First-principles data

gaseous MoCl5(NHtBu)⁻, doublet, in loosely held pieces, anion of: (tert-butylamido)pentachloromolybdenum | ωB97X-D3(BJ) | closest Mo-Cl distance: 2.353 Å | distance between Mo and N: 1.662 Å